Calculated properties

[r²SCAN+U] Li5Mn4O10 [C2]: V/N = 8.9 Å³/atom
[r2SCAN] CuAl2O4 [I41/amd]: ΔHf = -2.52 eV per atom [measured: CuAl2O4 (Fd-3m): formation enthalpy = -1823 kJ/mol (298 K)]
[r²SCAN+U] colquiriite-type LiSrCrF6: V/N = 13.3 Å³/atom
[r2SCAN] RbHgBi [P4/nmm]: ΔHf = -0.32 eV per atom